Simulation summary

clean AlN(10-10) slab, surface Al atom (bonded to 3 N, and to Cl of the adsorbate; 0.1 Å above the adsorbate-free surface's top heavy atom) beside reacted Cl2 (split into Cl (on Al) and Cl (on N)), adsorbed at a surface density of 1.08 × 10¹⁴ per cm²
functional: r2SCAN+rVV10
remark: other products may be lower
minimum Al–N bond length: 1.87 Å
d_max(Al–N): 1.97 Å
Al(surface)-Cl(adsorbate) bond distance: 2.12 Å